{"formula": "Hf-for-Ti substitution in amorphous Ti47N33O20", "case": "mean across local environments, one per site", "xc": "r2SCAN", "remark": "not checked against measurements; a learned potential made the glass; sites were chosen for an easy hop of the host's atom", "binding energy to a neighbouring Ti vacancy (positive if they attract) [eV]": 0.29, "barrier to hop into a neighbouring Ti vacancy [eV]": 0.92, "activation energy of the vacancy hop relative to Ti's own (barrier difference less binding) [eV]": -0.29}
{"formula": "P on Ti's site in amorphous Ti35Al15N50", "case": "mean over sites", "xc": "RPBE on r²SCAN geometries", "remark": "not checked against measurements; a learned potential made the glass; some hops don't start from their lowest state; some hops differ from the host atom's; only 2 sites gave a value; sites were chosen for an easy hop of the host's atom", "binding energy to a neighbouring Ti vacancy (positive if they attract) [eV]": 0.13, "activation energy of the vacancy hop relative to Ti's own (barrier difference less binding) [eV]": -0.27}
{"formula": "Mg-for-Ti substitution in amorphous Ti42C17N41", "case": "mean across local environments, one per site", "xc": "r2SCAN", "remark": "not checked against measurements; a learned potential made the glass; only 2 sites gave a value; sites were chosen for an easy hop of the host's atom", "binding energy to a neighbouring Ti vacancy (positive if they attract) [eV]": 0.36, "activation energy of the vacancy hop relative to Ti's own (barrier difference less binding) [eV]": -1.47}
{"formula": "W on Ti's site in amorphous TiB2", "case": "mean over sites", "xc": "RPBE on r²SCAN geometries", "remark": "not checked against measurements; a learned potential made the glass; some hops differ from the host atom's; sites were chosen for an easy hop of the host's atom", "binding energy to a neighbouring Ti vacancy (positive if they attract) [eV]": 0.03, "activation energy of the vacancy hop relative to Ti's own (barrier difference less binding) [eV]": 0.86}
{"formula": "Cu-for-Ti substitution in amorphous Ti47N33O20", "case": "mean across local environments, one per site", "xc": "r2SCAN", "remark": "not checked against measurements; a learned potential made the glass; only 1 site gave a value; sites were chosen for an easy hop of the host's atom", "binding energy to a neighbouring Ti vacancy (positive if they attract) [eV]": -0.28}
{"formula": "Bi-for-Ti substitution in amorphous Ti35Al15N50", "case": "mean across local environments, one per site", "xc": "RPBE on r²SCAN geometries", "remark": "not checked against measurements; a learned potential made the glass; some hops don't start from their lowest state; some hops differ from the host atom's; only 1 site gave a value; sites were chosen for an easy hop of the host's atom", "binding energy to a neighbouring Ti vacancy (positive if they attract) [eV]": 0.46, "activation energy of the vacancy hop relative to Ti's own (barrier difference less binding) [eV]": -0.89}
{"formula": "Re-for-Ti substitution in amorphous TiB2", "case": "mean across local environments, one per site", "xc": "PBEsol on r²SCAN geometries", "remark": "not checked against measurements; a learned potential made the glass; some hops differ from the host atom's; sites were chosen for an easy hop of the host's atom", "binding energy to a neighbouring Ti vacancy (positive if they attract) [eV]": -0.01, "activation energy of the vacancy hop relative to Ti's own (barrier difference less binding) [eV]": 0.62}